Q: What does r2SCAN meta-GGA give for CuF4In [P-43m] (P = 4 GPa) (remark: doubtful)?
A: The atomic volume is 15.7 A^3/atom.

Q: What does DFT (PBEsol) give for FeMgPdPt [Pmm2]?
A: The total magnetic moment per atom is 0.87 μB per atom.

Task: estimate the DFT-LDA result for Ni4Cu3Zn [I4/mmm] (-2.4% biaxial strain in the (100) plane).
Answer: calculated bandgap 0.00 eV

Q: What does PET-OMAD-S (machine-learned potential) give for Be2Bi4PbSn [I-4]?
A: The atomic volume is 30.7 A^3/atom.

Q: What does MACE-MPA-0 (machine-learned potential) give for Co9AgSn2 [P-3m1] (remark: without LO-TO splitting)?
A: The highest phonon wavenumber at q = 0 (without LO–TO splitting) is 217 1/cm.

Q: What does HSE06+D3 give for C10H8N6 [P21] (at 0.5 GPa)?
A: The d_max from H to its first coordination shell is 1.083 Å and the volume change is -3.961 %.

Q: What does HSE06+D3 give for C7H5As [Pc]?
A: The cell parameter along the b axis is 5.731 Å, the cell length c is 14.44 Å, the density is 1.625 g/cc, the mean NN distance is 1.172 Å and the conventional-cell β is 96.84 degrees.

Q: What does r2SCAN meta-GGA give for Ag2CoCu3Sn2 [Pm]?
A: The atomic volume is 15.3 A^3/atom.

Task: estimate the rVV10 result for C3H3BrN2S3 [P21/m].
Answer: mh* (harmonic average over directions) 2.416 mₑ

Task: estimate the SevenNet-0 (machine-learned potential) result for In2Ir2NiSiTi3 [Ama2].
Answer: atomic volume 16.0 A^3/atom

Task: estimate the r2SCAN meta-GGA result for Li3NbO4 [I4/mmm].
Answer: calculated min. direct gap 1.629 eV

Task: estimate the v2-sregTM result for D03 Mn3Si.
Answer: total magnetic moment per atom 0.75 μB per atom